Simulation summary

HSE06 predicts that substitutional hydrogen on an oxygen site, H_O, in amorphous indium gallium tin oxide (In:Ga:Sn = 4:1:1) (mean over sites) (remark: a learned potential made the glass; not checked against measurements; in r2SCAN it would probably ionise first at some sites) has an easiest single-hop barrier for conversion of metal-bound hydrogen to hydroxyl, charge state +1 of 1.05 eV and a min. hopping barrier (single hop), H moving among metals, charge state +1 of 1.84 eV.
rev-vdW-DF2 predicts that AlH2(dmap) adsorbed on Al/Cu-terminated θ-CuAl2(101) (dmap: 1-dimethylamino-2-propoxide) (remark: this method missed its lab check; a bond is so stretched that an adsorbate may be little more than its pieces) has an adsorption energy E_ads (negative = bound) of -1.74 eV and an energy of formation from Al(s), CH4(g), H2O(g), NH3(g) and H2(g) of 1.99 eV.
PBEsol on r²SCAN+rVV10 geometries gives a free-standing wurtzite (P6_3mc) AlN(0001) slab with 7 cation layers (2×2 cell, with 3 × (OH⁻ added on the positive face and H⁺ added on the negative face), doped with 1 In for Al per 33 Å² cell, dopants in the outermost cation layer at the polarization's positive face) (remark: not checked against measurements) a solution energy (taking up wurtzite InN and giving off wurtzite AlN) of -0.321 eV per In.
r²SCAN on HSE06 geometries predicts that a Ba-on-Zr substitution (Ba_{Zr}) in monoclinic zirconium oxide (charge -1, spin 1/2, about C1 symmetry, nucleus: Ba with 8 O at 2.39 to 3.28 Å, part of the defect, 4.45 Å from the atom with the most spin) (remark: this charge is never the stable one) has an e²qQ/h of ¹³⁷Ba of -116 MHz and a Voronoi spin population of the atom of 0.024 electrons.
rev-vdW-DF2 gives a bilayer of ZrSSe (Se-Zr-S from the bottom) on SnS2 in AbC CaB stacking (sites lettered from the bottom, anions in capitals, strained to a common lattice) (remark: not checked against measurements; sensitive to the choice of valence shells) an interlayer sliding energy measured from the AbC AbC registry of 90.39 meV per unit cell and a vdW gap d_vdW (atomic plane to atomic plane) of 3.632 Å.
HSE06-D3(BJ) on r²SCAN+rVV10 geometries gives a stack of two α-In2Se3-type Al2Te3 quintuple layers in the AbBcA BaCcB configuration with their tetrahedrally coordinated sides at the outer surfaces (sites lettered from the bottom, anions in capitals) (remark: not checked against measurements) a dipole potential step (upper vacuum relative to lower vacuum) of 36.6 mV.
PBEsol on r²SCAN geometries predicts that one impact of a neutral 25 eV Ar atom on (0001) face of α-quartz SiO2 bearing 9.7 geminal Si–OH per nm², after 5.6 HCl per nm² were added (incident along the normal, on a line that passes 1.41 Å from Cl 2.6 Å above the top and 1.92 Å from H 2.7 Å above the top, slab at 0 K) (remark: not checked against measurements; a longer run might end differently; one trajectory, not a mean; too near zero to tell its sign) has a residual energy change ΔE (relaxed slab and departed species at rest minus unperturbed slab and free projectile) of 0.51 eV.
HSE06 on r²SCAN geometries gives an O atom (bonded to 4 Zn; to 5 Zn without the defect; 3.06 Å from the defect) at an O vacancy holding one H (charge +1; as H on metal; the missing O was bonded to 1 Ga and 3 Zn; nearest metals Zn at 1.7 Å, Zn at 2.1 Å, Ga at 2.7 Å, Zn at 2.7 Å and Ga at 3.5 Å) in amorphous phase of In-Ga-Zn-O with 1:3:6 cation stoichiometry (remark: such values missed their lab check; a learned potential made the glass; the sign means little, as η is near 1) a ¹⁷O quadrupolar coupling constant C_Q of -2.71 MHz.
HSE06 gives a Co-on-Al substitution (Co_{Al}) in cubic ordered Ga0.25Al0.75P (space group P-43m) (an ordered alloy) a distance between Co and its nearest neighbor P in the +1 charge state of 2.30 Å, a distance of the Co atom from the lattice site, charge +1 of 0.02 Å, a distance between Co and its nearest neighbor P in the 0 charge state of 2.33 Å, a distance of the Co atom from the lattice site, charge 0 of 0.00 Å, a distance between Co and its nearest neighbor P in the -1 charge state of 2.34 Å and a distance of the Co atom from the lattice site, charge -1 of 0.00 Å.
rev-vdW-DF2 gives an ordered monolayer of the thiol C10H5F17S (R-SH → RS* + H*, R = 1H,1H,2H,2H-perfluorodecyl, H* on a surface anion) on uncoated rutile-phase TiO2(110) (3.49 molecules per nm², 2 per cell) (remark: not checked against measurements; sensitive to the slab's thickness; protons moved, so the layer isn't quite the equation's product) an average reaction energy per adsorbate (uncoated surface and gas as reference, negative = favourable) of -1.53 eV and a monolayer formation energy per unit area from the uncoated surface and the gas (negative if favourable) of -5.3 eV/nm².
PBEsol predicts that the band of the symmetric C-H stretch of CH3 bonded to Si (one mode per cell) at the reacting site after the step SiH3CH3(g) → SiH2CH3* + H* (at an adatom and the nearest rest atom (bare Si and bare Si)) on clean, adatom-reconstructed silicon(111)-2×2 surface (1.5 nm² cell) (remark: not checked against measurements; the product may have lower forms) has an infrared band strength per cell for out-of-plane polarisation of 0.9 km/mol.
r2SCAN predicts that diffusion of the pair of substitutional Cu and a vacancy on Co sites along the Σ11 (113)[1-10] symmetric tilt grain boundary in fluorite CoSi2 (remark: not checked against measurements; a path might leave an antisite behind; a lower path may exist) has a migration energy along [1-10] of 4.53 eV, a migration energy along [33-2] of 4.53 eV, a minimum migration barrier over directions, relative to the bulk value of 1.71 eV and a migration barrier in the easiest direction minus the bulk's, plus the segregation energy of -0.05 eV.
r²SCAN-D4//ωB97X-D3(BJ) predicts that the gas-phase abstraction Ru(EtCp)(dmpd) + F → Ru(CH3C(CH2)CHC(CH2)CH2)(EtCp) + HF (dmpd: 2,4-dimethylpentadienyl) (remark: the same calculation in ωB97M-V missed its lab check on activation energies) has an enthalpy barrier at 298 K with respect to the free reactants on the doublet potential energy surface of -157.3 kJ/mol.
r²SCAN+rVV10 gives the etch step (*Si)SiCl3 + *Ge-Cl → *Si-*Ge + SiCl4(g), where the two that stay were already bonded before the step (SiCl4 leaving, with a neighbour's Cl; once the site has reacted with 2 HCl) on Si0.5Ge0.5(100)-(2×1), with one Cl on each dimer atom (at the Si that starts bonded to Cl at 2.04, Cl at 2.04, Cl at 2.04 and Si at 2.38 Å, whose 2.38 Å bond breaks, 1.22 nm² cell) (remark: not checked against measurements; includes the strain of a crowded layer; may include the relief of strain in an etched pit; one random arrangement of the alloy) a ΔE_rxn to the adsorbed (pre-desorption) products of 0.58 eV.
rev-vdW-DF2 on r²SCAN+rVV10 geometries predicts that the reaction Si-N + H2 → Si-H + H-N of one molecule with one Si-N bond in a-Si4O5N2 (at one 1.84 Å bond picked for a low transition state and for a low product, with the attacked Si bonded to 3 O and 1 N, and the leaving N to 3 Si at angles of 110° and 142° to the bond) (remark: the same calculation in r2SCAN+rVV10 missed its lab check on reaction energies; a learned potential made the glass) has a ΔrE relative to the infinitely separated molecule and glass, negative if exoergic of -1.06 eV.
PBE0-D3(BJ)/SMD//B3LYP-D4 predicts that the aqueous cleavage of the Si-N bond of Si(CH3)3-NHSiH3 (a cluster model of SiCN) by HF with HCl (3 further explicit waters, etchant at 1 mol/L, its parts already together, direct path with no adduct) (remark: this method missed its lab check; ωB97M-V's Si-N barriers are far below those from measured etch rates) has a ΔG‡ at 25 °C (maximum rise in G from the reactants or any prior minimum) of 45.1 kJ/mol and a log10 k (Eyring, per bond, k in s⁻¹, 25 °C, 1 M preassociated etchant) of 4.9.
r²SCAN on r²SCAN+rVV10 geometries gives a surface Ga atom (bonded to 3 O, and to I of the adsorbate; 0.2 Å above the adsorbate-free surface's top heavy atom) beside reacted SiH2I2 (split into SiH2 (on O) and 2 × I (on Ga)) on clean β-Ga2O3(010) surface (coverage 0.73 per nm²) (remark: the surface is metastable, as it has a lower form; other products may be lower) a Bader charge on Ga in the ground state of 1.65 e and a Bader charge of Ga with the core hole (hole charge included) of 1.90 e.
optB86b-vdW gives a van der Waals heterostructure of monolayer GaSe on polar monolayer In2Te3 (α-In2Se3 structure) (2×2 on √3×√3 cells, rotated by 30°, the polar layer strained to fit, the polar layer's dipole away from GaSe, which lies on its sixfold side) (remark: not checked against measurements) a step in the planar-averaged electrostatic potential, upper vacuum minus lower of -0.744 V.
r²SCAN on r²SCAN+rVV10 geometries predicts that an O atom (bonded to C and Al, and to Mg of the surface) of intact adsorbed AlMe2(OiPr) on bare (100) face of MgO (coverage 0.71 per nm²) has a Bader charge on O in the ground state of -1.42 e, a Bader charge of O with the core hole (hole charge included) of -0.81 e and a screening electrons gained by the adsorbate with the core hole (Bader count, which overstates charge transfer) of 0.11.
one-shot HSE06 on r²SCAN+rVV10 orbitals and geometries predicts that a substrate-free Hf0.5Zr0.5O2 film 6 cation layers thick, cut parallel to the (101) plane of the tetragonal P42/nmc crystal (indexed on a 3.6 × 3.6 × 5.2 Å cell, Hf and Zr in alternate planes, bare, doped with 2 Dy for Hf and 1 O vacancy per 45 Å² cell, dopants in the outermost cation layer) (remark: not checked against measurements; the doped film is only metastable; the k-mesh can miss a band edge; 4f levels left out) has an ionisation energy at the face closer to the dopants of 7.68 eV, an ionization potential on the side away from the dopants of 7.81 eV, an electron affinity of the surface near the dopants of 2.13 eV, an EA (far face) of 2.26 eV and a calculated band-gap energy (counting any surface states) of 5.54 eV.
PBEsol gives the band of the Si-O stretch of O bonded to Hf and Si (mixed with the Si-O stretch of OH bonded to Si; one mode per cell) at the reacting site after the step O-H* + HfCl4 → O-HfCl3* + HCl on OH-terminated 4H-SiC(0001) (one OH per surface Si atom) (1.0 nm² cell) (remark: not checked against measurements; an idealized termination; the product may have lower forms) an infrared band strength per cell for out-of-plane polarisation of 260 km/mol.
r2SCAN predicts that a Ti-on-Zn substitution (Ti_{Zn}) in zinc blende ZnSe (space group F-43m) (in its lowest form at each charge) (remark: not checked against measurements) has a trap level Et − Ev (1+/0) of 1.14 eV, a linear pressure coefficient of ε(+1/0) − E_VBM of -7 meV/GPa and a linear pressure coefficient of E_CBM − ε(+1/0) of 73 meV/GPa. Experiment gives ZnSe (F-43m) a defect level above the valence band of 1.75 eV (for Ti, donor (0/+), substitutional on cation site).
HSE06-D3(BJ)//r²SCAN+rVV10 gives the ligand transfer F* + AlH(CH3)2 → H* + AlF(CH3)2, which hands H to a top Al atom (originally bonded to 3 O and 3 F) on F-terminated α-Al2O3(0001) (15.3 F/nm²) (1.37 nm² cell) (remark: r2SCAN+rVV10 missed its lab check on barriers; a lower path may exist) a reaction barrier with respect to the adsorbed reactant of 1.62 eV, an ETS − E_separated reactants of 1.16 eV, a reverse barrier from an intermediate of 1.55 eV and an effective barrier including desorption, defined as the largest rise from any state to a later state of 1.62 eV.
RPBE predicts that grain boundary diffusion of W along the Σ7 (321)[-111] symmetric tilt boundary in fcc Rh (remark: the same calculation in r2SCAN missed its lab check) has an activation energy for diffusion along [-111] (including any defect formation energy) of 1.91 eV, an activation energy for diffusion along [1-45] (including any defect formation energy) of 1.91 eV, an activation energy difference relative to bulk diffusion, along the easiest direction of -1.99 eV and an effective boundary activation energy with segregation, Qgb + E_seg, minus the bulk activation energy (lowest-Q direction) of -2.02 eV.